Na2CaTeBr2 (Ibam) by r²SCAN → net moment 0.0 μB per atom
Mg-Al compound Mg<sub>13</sub>Al<sub>16</sub> (I-43m, cubic) by r²SCAN → shear modulus 17 GPa, Young's modulus 45 GPa
Na<sub>4</sub>Mn<sub>11</sub>O<sub>24</sub> (sodium manganese oxide) (P1, triclinic) by r²SCAN+U → density 4.14 g/cm³, energy above competing phases 49 meV/atom
PbAl<sub>2</sub>O<sub>4</sub> (lead aluminum oxide) (Ama2, orthorhombic) by HSE06 → calculated band gap 5.3 eV
Ir-Cd compound IrCd<sub>4</sub> (Im-3m, cubic) by r²SCAN → energy of formation 0.0 eV per atom
khatyrkite (CuAl<sub>2</sub>) by the RPA on formation and cohesion (on r²SCAN's orbitals) → formation energy by the RPA -0.15 eV per atom, cohesive energy by the RPA 3.38 eV per atom [measured: formation enthalpy = -9.75 kcal/mol (298 K)]
RaB<sub>2</sub>O<sub>4</sub> (Pbcn, orthorhombic) by r²SCAN+rVV10 → volume 15 Å³ per atom
SrLaAlTiO<sub>6</sub> (R3, rhombohedral), (2-1-13)-oriented surface by r²SCAN → surface energy 1.3 J/m²